First-principles data

CaNiCo2O6 (C2/m), (001) surface, no spin
functional: r²SCAN+rVV10
E_surf: 1.40 J/m²

scheelite-type CaZnF4
functional: r²SCAN
elastic shear modulus: 18 GPa
Young's modulus of elasticity: 51 GPa